{"compound": "Hf4Co4Ge7", "space_group": "I4/mmm", "method": "r²SCAN", "density of states at the Fermi energy [per eV per atom]": 0.46}
{"compound": "ZrMn2Al10", "space_group": "Cmcm", "method": "r²SCAN", "net magnetic moment μ [μ_B/atom]": 0.0}